According to r2SCAN+rVV10, the band of the O-H stretch of weakly hydrogen-bonded OH bonded to Hf and Si (one mode per cell) at the reacting site after the step B-O-H* + HfCl4 → B-O-HfCl3* + HCl (earlier: BCl3 binds at O-H and loses Cl as HCl, then H2O replaces the grafted group's Cl with OH, releasing HCl (twice)) on (101)-oriented alpha-cristobalite SiO$_{2}$ with 4.9 Q3 Si-OH surface sites per nm² (in-plane cell area of 1.6 nm²) (remark: such values missed their lab check in r2SCAN+rVV10; the product may have lower forms) has a harmonic frequency of 3598 cm-1 and a harmonic vibrational frequency upon H-to-D isotopic substitution of 2619 cm-1.